Calculated properties

* a-SiBCN (8 at.% H, Si28B24N54C8H10 supercell), reaction B-N + CH3OH → B-OCH3 + H-N of one molecule with one B-N bond, at one 1.43 Å bond picked as typical, with the attacked B bonded to 2 N and 1 C, and the leaving N to 2 B and 1 Si at angles of 107° and 120° to the bond, with the molecule beside it, before it reacts: r²SCAN+rVV10 (remark: the glass is a bond-switching model) Bader atomic charge Q of the attacked boron centre 2.12 e, AIM charge on the departing nitrogen atom -2.24 e, q_Bader(O of the molecule) -1.18 e, net atomic charge of the transferred H from Bader analysis 0.61 e
* BSG (Si30B8O72, B:Si = 4:15), reaction B-O + H2 → B-H + H-O of one molecule with one B-O bond, one 1.37 Å bond selected for a low-lying TS, attacked B [3 O], leaving O [1 B, 1 Si], angle 125° to the bond, at the saddle point: r²SCAN+rVV10 (remark: the glass is a bond-switching model; the attacked bond doesn't fully break) Bader atomic charge Q of the attacked boron centre 2.36 e, AIM charge on the departing oxygen atom -1.54 e, Bader effective charge of the attacking H atom from the molecule -0.53 e, net atomic charge of the transferred H from Bader analysis 0.53 e